First-principles data

Within transition-state theory on PBEsol with r²SCAN+rVV10's prefactor, a single Cu atom adsorbed on a pseudomorphic Ag bilayer on Mo(110) (remark: not checked against measurements; the added element's arrangement is assumed; the prefactor is assumed, and may be tenfold off) is found to have a per-path rate constant for adatom exchange with a surface atom at 25 °C of 0.061 s⁻¹, a per-path rate constant for adatom exchange with a surface atom at 100 °C of 35 s⁻¹, a per-path rate constant for adatom exchange with a surface atom at 250 °C of 48000 s⁻¹ and a per-path rate constant for adatom exchange with a surface atom at 400 °C of 2.6e+06 s⁻¹. Within r²SCAN+rVV10, HfO2:Y (Pca2₁, 6.25% cation-site substitution, 1.56% of O sites vacant for charge balance) ((111) film at 0% biaxial strain, one quasi-random Hf30Y2O63 cell, single domain, axis 1 the long one and 3 along the polarization as counted from fluorite) (remark: not checked against measurements) is found to have a C11 of 388 GPa, a C22 of 398 GPa, a C33 of 394 GPa, a C23 of 131 GPa, a C13 of 118 GPa and a C12 of 153 GPa. Within r²SCAN+rVV10, AlCl3 on a fluorinated monoclinic HfO2(001) slab with 7.6 F in bridging sites per nm² (coverage 0.95 per nm², intact) (remark: not checked against measurements; one of several forms of this termination; counts from the monomer, though the vapour can be largely dimers; the surface is metastable, as it has a lower form) is found to have a ΔE_ads (negative means binding) of -2.41 eV. The band of the rock of NH2 bonded to Al (mixed with the torsion of NH2 bonded to Al; the 2nd highest in wavenumber of 3 such; 2 modes per cell) on AlN(0001) with three NH2 and one NH3 per four surface Al atoms (one adsorbate on each) (1.0 nm² cell) was studied in DFT (PBEsol) (remark: the slab has an unscreened polarization field), where its mean harmonic wavenumber weighted by IR intensity equals 773 cm-1. Within BEEF-vdW on rescaled rev-vdW-DF2 geometries, one copper atom incorporated in MnP-type RhSi at the silicon lattice site 1.4 Å below the (011) surface terminated by silicon (axes b < a < c) (remark: the same calculation in rev-vdW-DF2 missed its lab check on pure metals) is found to have an E_f(Cu_Si) with respect to solid Cu and Si of 2.24 eV and an E_segr from a like site at 4.2 Å depth to this site (negative if exothermic) of -0.08 eV. Within r²SCAN ΔSCF on r²SCAN+rVV10 geometries, a Hf atom (in C8H25HfN4; bonded to 4 N, and to O of the surface) of reacted Hf(NMe2)4 (turned into C8H25HfN4 (with H from the slab, on O)) on 4H-SiC(0001) surface with one OH bonded to each topmost Si atom (coverage 1.02 per nm²) (remark: not checked against measurements; an idealized termination; other products may be lower; less sure for a transition metal in a compound) is found to have a ΔEb(Hf 4f7/2) with respect to Hf with 4 N nearest neighbors in gaseous Hf[N(CH3)2]4 of 0.63 eV, an initial-state part of the Hf 4f7/2 shift (relative to Hf bonded to 4 N in gaseous Hf(NMe2)4) of 1.66 eV and a final-state (screening) part of the Hf 4f7/2 shift (relative to Hf bonded to 4 N in gaseous Hf(NMe2)4) of -1.03 eV. Within r2SCAN meta-GGA, a Si vacancy with added 3 H near the interface of SiO2 on Si(001) (model 3) (3.4 Å into the Si from interface 1) (remark: one site in one model; shallow levels aren't counted) is found to have a stable charge state at the Si VBM of 0.00 e and a q(EF = EC), Si of -1 e. An O atom (bonded to 3 In; 3.97 Å from the defect) at an O vacancy holding two H (charge 0; as two H on metals; the missing O was bonded to 3 Ga; nearest metals Ga at 1.8 Å, Ga at 2.0 Å, Ga at 2.4 Å, Ga at 2.8 Å and Zn at 3.2 Å) in amorphous mixed oxide of indium, gallium and zinc in the atomic proportions 1:4:1 was studied in HSE06 on r²SCAN geometries (remark: such values missed their lab check; a learned potential made the glass), where its electric quadrupole coupling constant C_Q of the O-17 nucleus equals 6.69 MHz. the aqueous cleavage of the Si-Si bond of SiH2(OH)-SiF3 (a cluster model of silicon) by F⁻ (3 further explicit waters, etchant at 1 mol/L, associative path) was studied in ωB97M-V/SMD//B3LYP-D4 (remark: this method missed its lab check; the change with temperature is unreliable), where its activation free energy at 80 °C (largest rise from the reactants or any earlier minimum) equals 36.0 kJ/mol and its log10(k_Eyring/s⁻¹) per bond at 80 °C with 1 mol/L etchant equals 7.5. MeOH adsorbed on hydroxylated wurtzite ZnO(10-10), with 3.0 terminal OH, 3.0 bridging OH and 3.0 H2O per nm² (coverage 0.75 per nm², intact) was studied in RPBE-D3//r²SCAN+rVV10 (remark: not checked against measurements), where its ΔE_ads (negative means binding) equals -0.59 eV. Within rev-vdW-DF2 on r²SCAN+rVV10 geometries, K single atom on pristine 1T-phase TiS2 monolayer, free-standing (remark: the same calculation in r2SCAN+rVV10 missed its lab check) is found to have an E_ads at the most favorable site, referenced to the isolated atom, positive for binding of 3.21 eV and an ETS − E_free atom for penetration through the sheet of 2.61 eV. Within DFT (PBEsol), off-center O_W in tungsten disilicide [I4/mmm] (remark: not checked against measurements) is found to have a formation energy above that of the most favorable O site, at the W-rich extreme where the formation energy of a native defect falls to zero of 3.41 eV, a formation energy above that of the most favorable O site, at the Si-rich extreme where the formation energy of a native defect falls to zero of 0.00 eV and a ΔEf relative to the most stable O site (midpoint chemical potentials) of 0.00 eV.